Calculated properties

We ran transition-state theory on optB88-vdW//r²SCAN+rVV10 on the reaction Hf(NEtMe)4 → HfC12H32N4(H)* (in which the surface's O-H bond parts, with what it took from the surface in brackets; Hf(NEtMe)4 = tetrakis(ethylmethylamido)hafnium) at a full inhibitor layer of acetylacetone (enol) (bound by Hacac + OH* → C5H7O2* + H2O; 3.3 per nm²), less one molecule per cell, on amorphous HfO2 surface bearing 6.7 OH groups per nm² (surface cell area 1.19 nm², p = 10 Pa) (remark: not checked against measurements; a product has no bond to the surface, and might desorb; crowded by its periodic images; one patch of a glass that a learned potential made; the product can fall back, so it assumes a further step that takes 1 s; with estimated vibrations) and found that its lg(r_net / s⁻¹) per site, competing pathways excluded, T = 150 °C is -18.1, its lg(r_net / s⁻¹) per site, competing pathways excluded, T = 250 °C is -18.5 and its lg(r_net / s⁻¹) per site, competing pathways excluded, T = 350 °C is -18.8.
When the reaction Ru(EtCp)2 → C14H17Ru* + H* (by C-H scission, on the surface's metal atoms; Ru(EtCp)2 = bis(ethylcyclopentadienyl)ruthenium) at a full inhibitor layer of benzotriazole (bound by benzotriazole → C6H4N3* + ½ H2; 5.0 per nm²) on clean TiN (100) facet (surface cell area 1.78 nm², p = 10 Pa) is calculated with transition-state theory on optB88-vdW//r²SCAN+rVV10 (remark: not checked against measurements; from a constrained structure, not a true saddle; the final products' energy is unknown; with estimated vibrations), the lg(r_net / s⁻¹) per site, competing pathways excluded, T = 150 °C is -51.8, the lg(r_net / s⁻¹) per site, competing pathways excluded, T = 250 °C is -42.0 and the lg(r_net / s⁻¹) per site, competing pathways excluded, T = 350 °C is -35.4.
When the reaction H2 → H* + H* (on the surface's metal atoms) on Mo(110), with half a layer of O in threefold hollows (2×1) (1.12 nm² cell, gas at 10 Pa) is calculated with transition-state theory on optB88-vdW//r²SCAN+rVV10 (remark: r2SCAN+rVV10 missed its lab check on barriers; assumes that the H is carried off), the lg(r_net / s⁻¹) per site, competing pathways excluded, T = 150 °C is 1.7, the lg(r_net / s⁻¹) per site, competing pathways excluded, T = 250 °C is 1.9, the lg(r_net / s⁻¹) per site, competing pathways excluded, T = 350 °C is 2.0 and the lg(r_net / s⁻¹) per site, competing pathways excluded, T = 450 °C is 2.1.
When the reaction HfCp(OMe)3 → HfC8H12O3* + H* + H* (in which further bonds part too; HfCp(OMe)3 = (cyclopentadienyl)trimethoxohafnium) on bare tungsten(110) (surface cell area 1.13 nm², p = 10 Pa) is calculated with transition-state theory on r²SCAN+rVV10 (remark: this method missed its lab check on sticking probabilities; other bonds change too; with estimated vibrations), the lg(r_net / s⁻¹) per site, competing pathways excluded, T = 150 °C is 4.1, the lg(r_net / s⁻¹) per site, competing pathways excluded, T = 250 °C is 4.1, the lg(r_net / s⁻¹) per site, competing pathways excluded, T = 350 °C is 4.1 and the lg(r_net / s⁻¹) per site, competing pathways excluded, T = 450 °C is 4.0.
When the reaction Ru(EtCp)2 → C14H17Ru* + H* (by C-H scission; Ru(EtCp)2 = bis(ethylcyclopentadienyl)ruthenium) at a full inhibitor layer of butanoic acid (bound by nPrCOOH → C4H7O2* + ½ H2; 6.3 per nm²), less one molecule per cell, on bare ruthenium(0001) (surface cell area 1.57 nm², p = 10 Pa) is calculated with transition-state theory on r²SCAN+rVV10 (remark: not checked against measurements; an unconfirmed saddle; assumes that the H is carried off; the inhibitors move aside, over an unknown barrier; with estimated vibrations), the lg(r_net / s⁻¹) per site, competing pathways excluded, T = 150 °C is -17.4, the lg(r_net / s⁻¹) per site, competing pathways excluded, T = 250 °C is -14.4 and the lg(r_net / s⁻¹) per site, competing pathways excluded, T = 350 °C is -12.3.
When the reaction O-[C5H15N2Si]* + MoCl5 → O-MoCl4* + [C5H15N2Si]Cl at a full inhibitor layer of tris(dimethylamino)(methyl)silane (bound by SiMe(NMe2)3 + H* → SiC5H15N2* + C2H7N; 1.4 per nm²) on amorphous SiO2 with 4.1 OH per nm² (1.45 nm² cell, gas at 10 Pa) is calculated with transition-state theory on r²SCAN+rVV10 (remark: not checked against measurements; one patch of a glass that a learned potential made; the adsorbed precursor is ionized, so this holds only at about one per cell; the slab has a lower form; with estimated vibrations), the lg(r_net / s⁻¹) per site, competing pathways excluded, T = 250 °C is -11.6, the lg(r_net / s⁻¹) per site, competing pathways excluded, T = 400 °C is -9.1 and the lg(r_net / s⁻¹) per site, competing pathways excluded, T = 550 °C is -7.5.
When the reaction N-H* + Hf(MeCp)2Me2 → N-Hf(MeCp)2Me* + CH4 (Hf(MeCp)2Me2 = dimethylbis(methylcyclopentadienyl)hafnium) at a full inhibitor layer of acetylacetone (enol) (bound by Hacac + NH2* → C5H7O2* + NH3; 3.4 per nm²) on amorphous Si3N4 with 4.3 NH2 and 4.3 NH per nm² (1.16 nm² cell, gas at 10 Pa) is calculated with transition-state theory on optB88-vdW//r²SCAN+rVV10 (remark: not checked against measurements; from a constrained structure, not a true saddle; its edge-sharing tetrahedra may be unusually reactive; one patch of a glass that a learned potential made; the final products' energy is unknown; the slab has a lower form; with estimated vibrations), the lg(r_net / s⁻¹) per site, competing pathways excluded, T = 150 °C is -93.6, the lg(r_net / s⁻¹) per site, competing pathways excluded, T = 250 °C is -76.4 and the lg(r_net / s⁻¹) per site, competing pathways excluded, T = 350 °C is -64.6.
When the reaction Ru(tmm)(CO)3 → Ru(tmm)(CO)2* + CO* (Ru(tmm)(CO)3 = tricarbonyl(trimethylenemethane)ruthenium) at a full inhibitor layer of 1,3-dimethylimidazol-2-ylidene (bound by IMe → C5H7N2* + ½ H2; 3.4 per nm²) on bare copper(111) (surface cell area 1.48 nm², p = 10 Pa) is calculated with transition-state theory on optB88-vdW//r²SCAN+rVV10 (remark: not checked against measurements; an unconfirmed saddle; with estimated vibrations), the lg(r_net / s⁻¹) per site, competing pathways excluded, T = 150 °C is -13.1, the lg(r_net / s⁻¹) per site, competing pathways excluded, T = 250 °C is -11.4 and the lg(r_net / s⁻¹) per site, competing pathways excluded, T = 350 °C is -11.6.
We ran transition-state theory on HSE06-D3(BJ)//r²SCAN+rVV10 on the reaction [C4H9O3P]H* + Mo(NtBu)2(NMe2)2 → [C4H9O3P]Mo(NtBu)2(NMe2)* + HNMe2 (Mo(NtBu)2(NMe2)2 = bis(tert-butylimido)bis(dimethylamido)molybdenum) at a full inhibitor layer of butylphosphonic acid (bound by BuPO3H2 + OH* → PC4H10O3* + H2O; 5.4 per nm²), less one molecule per cell, on amorphous Al2O3 surface bearing 7.2 OH groups per nm² (surface cell area 1.11 nm², p = 10 Pa) (remark: not checked against measurements; a chelated product may be lower; an upper limit; crowded by its periodic images; one patch of a glass that a learned potential made; the reference layer relaxed to a lower form; the slab has a lower form; with estimated vibrations) and found that its lg(r_net / s⁻¹) per site, competing pathways excluded, T = 150 °C is 4.2, its lg(r_net / s⁻¹) per site, competing pathways excluded, T = 250 °C is 4.1 and its lg(r_net / s⁻¹) per site, competing pathways excluded, T = 350 °C is 4.1.
When the reaction O-H* + MoO2Cl2 → O-MoO2Cl* + HCl at a full inhibitor layer of acetic acid (bound by AcOH + OH* → C2H3O2* + H2O; 3.4 per nm²), less one molecule per cell, on native oxide of tungsten, modeled as amorphous WO3 with 4.1 OH per nm² (surface cell area 1.46 nm², p = 10 Pa) is calculated with transition-state theory on rev-vdW-DF2//r²SCAN+rVV10 (remark: not checked against measurements; a structure isn't fully relaxed; one patch of a glass that a learned potential made; with estimated vibrations), the lg(r_net / s⁻¹) per site, competing pathways excluded, T = 250 °C is -2.7, the lg(r_net / s⁻¹) per site, competing pathways excluded, T = 400 °C is -2.2 and the lg(r_net / s⁻¹) per site, competing pathways excluded, T = 550 °C is -1.8.